First-principles data

Within r2SCAN, an O atom (bonded to 1 In, 1 Ga and 2 Zn; 3.10 Å from the defect) at interstitial H (charge +1; as a hydroxyl; nearest metals Ga at 2.3 Å, Ga at 2.5 Å, In at 3.2 Å, Ga at 3.4 Å and In at 3.5 Å) in amorphous InGaZnO4 (cooled at 270 K/ps) (remark: not checked against measurements; a learned potential made the glass; includes a lasting rearrangement of the glass; without the cell's charged background, about 0.2 eV higher per unit of positive charge; with the core hole its sign may differ) is found to have an initial-state O 1s binding-energy shift (relative to its element's mean in the defect-free film) of 0.31 eV and an initial-state O 1s binding-energy shift (relative to the same atom without the defect) of 0.10 eV.